Simulation summary

compound & space group & system & method & remark & result \\
\hline
Ti2NiB2 & P4/mbm, No. 127 & Pd_Ni defect, 1/8 substitution & optB88-vdW & - & D(E) averaged from about 0.4 eV below to about 0.4 eV above EF 0.632 states/eV per atom \\
SrHgSn & Cmc21, No. 36 & La_Sr defect, 1/8 substitution & r2SCAN+SOC & - & D(E) averaged from about 0.4 eV below to about 0.4 eV above EF 0.360 states/eV per atom \\
La2Pd5P2 & P4/mmm, No. 123 & - & r2SCAN+rVV10 & - & D(E) averaged from about 0.4 eV below to about 0.4 eV above EF 0.285 states/eV per atom \\
Ca2Zn3Ga4Si & C222, No. 21 & Hg_Ga defect (site 2 of 3), 1/12 substitution & HSE06 & - & D(E) averaged from about 0.4 eV below to about 0.4 eV above EF 0.218 states/eV per atom \\
Co2NiB & I-4, No. 82 & - & PBEsol & - & D(E) averaged from about 0.4 eV below to about 0.4 eV above EF 1.022 states/eV per atom; spin polarisation near the Fermi level -49.69 %; maximum site-projected spin moment 1.411 μ_B \\
TiMo5IrAg & Pmm2, No. 25 & Cd_Ag defect, 1/4 substitution & TM & - & D(E) averaged from about 0.4 eV below to about 0.4 eV above EF 0.989 states/eV per atom \\
Fe13Co2Pt & P4/mmm & - & r2SCAN & - & D(E) averaged from about 0.4 eV below to about 0.4 eV above EF 0.475 states/eV per atom; spin polarisation near the Fermi level -45.87 %; maximum site-projected spin moment 2.924 μ_B \\
Mo3Ru & Pm-3n, No. 223 & Cu_Ru defect, 1/8 substitution & rMS-RPBEl & - & D(E) averaged from about 0.4 eV below to about 0.4 eV above EF 1.012 states/eV per atom \\
Ti4MoBi & C2/m, No. 12 & Pb_Bi defect, 1/6 substitution & vdW-DF3-opt2 & - & D(E) averaged from about 0.4 eV below to about 0.4 eV above EF 0.923 states/eV per atom \\
Ti2ZnGa & P4/mmm, No. 123 & Ga_Zn^× defect, supercell size: 32 atoms & r2SCAN & - & D(E) averaged from about 0.4 eV below to about 0.4 eV above EF 0.774 states/eV per atom \\
Zr4FeNi & I422, No. 97 & - & HISS & - & D(E) averaged from about 0.4 eV below to about 0.4 eV above EF 0.622 states/eV per atom \\
Ti3In & Pm-3m, No. 221 & Ti_In^× defect, supercell size: 32 atoms & r2SCAN & - & D(E) averaged from about 0.4 eV below to about 0.4 eV above EF 1.250 states/eV per atom \\
Co2FeSi & Fm-3m, No. 225 & Pt_Fe defect, 25% Pt substitution & optB86b-vdW & - & D(E) averaged from about 0.4 eV below to about 0.4 eV above EF 0.899 states/eV per atom; spin polarisation near the Fermi level -55.02 %; net spin magnetisation per cell 17.51 μ_B; maximum site-projected spin moment 2.726 μ_B \\
Ti5Sn3 & P63/mcm, No. 193 & Fe_Sn defect, 1/12 substitution & r2SCAN & - & D(E) averaged from about 0.4 eV below to about 0.4 eV above EF 0.833 states/eV per atom \\
BaPd2Al9 & P6/mmm, No. 191 & Ni_Pd defect, 1/4 substitution & OFR2 & - & D(E) averaged from about 0.4 eV below to about 0.4 eV above EF 0.346 states/eV per atom \\
SnIn2GeP4 & Fmm2, No. 42 & V_Ge^× defect, supercell size: 32 atoms & r2SCAN+D3(BJ)-ATM & - & D(E) averaged from about 0.4 eV below to about 0.4 eV above EF 0.130 states/eV per atom \\
LaPdAuSn2 & P4/nmm & neutral Sn-on-Pd antisite, 30-atom cell & r2SCAN & - & D(E) averaged from about 0.4 eV below to about 0.4 eV above EF 0.378 states/eV per atom \\
CaRhCu4 & F-43m, No. 216 & V_Cu^× defect, supercell size: 24 atoms & r2SCAN+D3(BJ)-ATM & - & D(E) averaged from about 0.4 eV below to about 0.4 eV above EF 0.391 states/eV per atom \\
Ti3NbN4 & Pm-3m, No. 221 & Ta_Nb defect, 1/4 substitution & r2SCAN & - & D(E) averaged from about 0.4 eV below to about 0.4 eV above EF 0.436 states/eV per atom \\
Ba2MgAu4Ge3 & C222, No. 21 & - & r2SCAN+SOC & - & D(E) averaged from about 0.4 eV below to about 0.4 eV above EF 0.416 states/eV per atom \\
Cu2SnTe3 & Imm2, No. 44 & Hg_Cu defect, 1/10 substitution & PBEsol & doubtful: it relaxed to a cell whose proportions differ from the given one's by over 8% & D(E) averaged from about 0.4 eV below to about 0.4 eV above EF 0.326 states/eV per atom \\
TiWCr2N2 & P4mm & - & HISS & - & D(E) averaged from about 0.4 eV below to about 0.4 eV above EF 0.281 states/eV per atom \\
Sc4RhNi2 & R-3m, No. 166 & V_Sc^× defect (11-fold site), supercell size: 28 atoms & r2SCAN+rVV10 & - & D(E) averaged from about 0.4 eV below to about 0.4 eV above EF 0.617 states/eV per atom \\
YPd2Al & P63/mmc & - & r2SCAN+rVV10 & - & D(E) averaged from about 0.4 eV below to about 0.4 eV above EF 0.522 states/eV per atom \\